According to r2SCAN-D4//ωB97X-D3(BJ), the gas-phase dissociative ionization e⁻ + Cu(acac)(SMe2) → Cu(acac)⁺ + Me2S + 2 e⁻ (acac: acetylacetonato) (remark: not checked against measurements; the double hybrid and the other functionals disagree) has a thermodynamic energy threshold E_thr at 0 K of 8.82 eV.

According to PBE0-D3(BJ)//ωB97X-D3(BJ), the gas-phase ion-pair formation e⁻ + Ru(dmbd)(CO)2 → Ru(dmbd)(CO)⁻ + CO⁺ + e⁻ (dmbd: 2,3-dimethylbutadiene) (remark: not checked against measurements) has a thermodynamic energy threshold E_thr at 0 K of 15.20 eV.

According to ωB97M-V//ωB97X-D3(BJ), the gas-phase ion-pair formation e⁻ + Zr(CF3)(OMe)3 → Zr(OMe)3⁺ + CF3⁻ + e⁻ (remark: not checked against measurements) has a thermodynamic energy threshold E_thr at 0 K of 7.37 eV.

According to r2SCAN-D4//ωB97X-D3(BJ), the electron-induced dipolar dissociation of gaseous AlOCl into O⁻ and AlCl⁺ (remark: not checked against measurements) has a thermodynamic energy threshold E_thr at 0 K of 12.03 eV.

According to ωB97M-V//ωB97X-D3(BJ), e + VO(OH) → O + V(OH)+ + 2e (dissociative ionization, gas phase) (remark: not checked against measurements; unsure, as CCSD(T) disagrees) has a thermodynamic energy threshold E_thr at 0 K of 13.05 eV.

According to PBE0-D3(BJ)//ωB97X-D3(BJ), the fragmentation of an isolated Y(NH2)3 molecule into Y(NH2)2⁻ and NH2 upon electron attachment (remark: not checked against measurements) has a thermodynamic energy threshold E_thr at 0 K of 3.35 eV.

At the r2SCAN-D4//ωB97X-D3(BJ) level, the gas-phase dissociative electron attachment e⁻ + RuO3F → RuO2F + O⁻ (remark: not checked against measurements) shows a thermodynamic energy threshold E_thr at 0 K of 2.37 eV.

At the r2SCAN-D4//ωB97X-D3(BJ) level, the gas-phase dissociative electron attachment e⁻ + ZnCp2 → ZnCp + Cp⁻ (remark: not checked against measurements) shows a thermodynamic energy threshold E_thr at 0 K of 0.70 eV.

According to r2SCAN-D4//ωB97X-D3(BJ), the gas-phase dissociative ionization e⁻ + BMe(OH) → B(OH)⁺ + CH3 + 2 e⁻ (remark: not checked against measurements) has a thermodynamic energy threshold E_thr at 0 K of 11.91 eV.

At the r2SCAN-D4//ωB97X-D3(BJ) level, the gas-phase ion-pair formation e⁻ + SiMe(OEt)2 → SiMe(OEt)⁺ + OEt⁻ + e⁻ (remark: not checked against measurements) shows a thermodynamic energy threshold E_thr at 0 K of 9.42 eV.

At the ωB97M-V//ωB97X-D3(BJ) level, the gas-phase dissociative electron attachment e⁻ + BCl2(acac) → BCl(acac)⁻ + Cl (acac: acetylacetonato) (remark: not checked against measurements) shows a thermodynamic energy threshold E_thr at 0 K of 3.08 eV.

At the r2SCAN-D4//ωB97X-D3(BJ) level, the gas-phase dissociative ionization e⁻ + GeCl2(NMe2)2 → GeCl2(NMe2) + NMe2⁺ + 2 e⁻ (remark: not checked against measurements; a ground state's spin is unsure; the ion is taken intact, though it has a lower isomer) shows a thermodynamic energy threshold E_thr at 0 K of 11.22 eV.